- La3PdSn3Ge2 (space group P-62m, hexagonal): PBEsol volume 24.6 Å³ per atom
- Ba3PbV2O8 (space group Amm2): PBEsol volume 14.2 Å³ per atom
- Ni5AgAu2In16 (space group I222, orthorhombic): PBEsol volume 19.3 Å³ per atom
- Sc6IrAg5 (space group Cmmm, orthorhombic): r2SCAN volume 19.3 Å³ per atom
- TaNbMoMn (space group P4mm, tetragonal): r2SCAN+rVV10 volume 15.4 Å³ per atom
- W3Mo2 (space group R-3m): PBEsol volume 15.5 Å³ per atom
- Ba8Ir4Cu3Au (space group R3m, rhombohedral): PBEsol volume 34.3 Å³ per atom
- Zr3NiLiCuAl3 (space group P-62c, hexagonal): r2SCAN volume 16.6 Å³ per atom